First-principles data

| Crystal | Symmetry | Functional | Remark | Magnetic moment [μB/atom] |
|---|---|---|---|---|
| Co7NiSi16 | Fm-3m | DFT (r2SCAN) | - | 0.00 |
| Cu3In2AlSe6 | C2 | hybrid DFT (HSE06) | - | 0.00 |
| bcc SF6 | - | rev-vdW-DF2 | - | 0.00 |
| SrHf(BO3)2 | R-3 | DFT (r2SCAN) | - | 0.00 |
| Ti4CO5 | C2/m | DFT (r2SCAN) | - | 0.00 |
| Pb3GeO5 | P2_1 | r²SCAN+rVV10 | - | 0.00 |
| PtCrSbO6 | P4_2nm | r²SCAN+U | - | 0.00 |
| Y2Ir5P2 | P4/mmm | DFT (r2SCAN) | - | 0.00 |
| Ba2PaO4 | Pbam | DFT (r2SCAN) | the magnetic order is undecided | 0.14 |
| SrGa2S4 | Cccm | r²SCAN+rVV10 | - | 0.00 |
| Ag2MgSiTe4 | I-42m | r²SCANh | - | 0.00 |
| chalcopyrite CdSnP2 | I-42d | r²SCAN+rVV10 | - | 0.00 |
| LaGdO2 | R-3m | DFT (r2SCAN) | - | 0.00 |
| Cs2Cd2S3 | C2/m | r²SCAN+rVV10 | - | 0.00 |
| Na2LiInP2 | Ibam | hybrid DFT (HSE06) | - | 0.00 |
| Ba2CdAsP | Cmc2_1 | HSEsol | - | 0.00 |
| Mg2TaN3 | Cmc21 | r²SCAN+rVV10 | - | 0.00 |
| InTi3Se6 | P-3m1 | r²SCAN+rVV10 | - | 0.00 |
| K2AgIrBr6 | P-3m1 | r²SCAN+rVV10 | - | 0.00 |
| CdAlBiTe | R3m | r²SCANh | - | 0.00 |
| zircon-type HoPO4 | - | r²SCAN+rVV10 | 4f moments left out | 0.00 |
| InSn4Te5 | R-3m | r²SCAN+rVV10 | - | 0.00 |
| La2Ni4CuSb3 | P-4m2 | DFT (r2SCAN) | - | 0.00 |
| Dy2Cr2Fe12Al3 | R-3m | DFT (r2SCAN) | 4f moments left out | 1.40 |
| Y2InGe2 | P4/mbm | DFT (r2SCAN) | - | 0.00 |
| BaCu2SnSe4 | Ama2 | DFT (r2SCAN) | - | 0.00 |
| Sc4TiN5 | I4/mmm | r²SCAN+rVV10 | - | 0.00 |
| Ba3SnN | P6_3/mmc | r²SCANh | the magnetic order is undecided | 0.18 |
| CdZn4Se5 | I-4m2 | r²SCAN+rVV10 | - | 0.00 |
| Bi2Al4O9 | Pbam | DFT (r2SCAN) | - | 0.00 |
| TbMoO4F | P2_1/c | hybrid DFT (HSE06) | 4f moments left out | 0.00 |
| MnAs2S4 | C2/m | r²SCAN+rVV10 | - | 0.00 |